First-principles data

Sc substituting for Al at the Σ3 (112)[1-10] symmetric tilt grain boundary in L12 Al3Sc, 1.22 solutes per nm² of boundary by r2SCAN → shortest scandium-aluminum distance 2.88 Å, min. Sc-Sc interatomic distance, d_min 2.99 Å, Bader charge of the Sc solute 1.24 e, dilation normal to the GB plane relative to the clean GB 0.00 Å